Calculated properties

Measurements on Cu2ZnSnSe4 (kesterite, I-4) find a band gap of 1.0 eV (approximate value). Cu2ZnSnSe4 (space group I-42m) was studied in DFT (LDA), where its calculated widest gap in the density of states around EF equals 0.407 eV and its calculated ε(lowest unoccupied) − ε(highest occupied) equals 0.000 eV.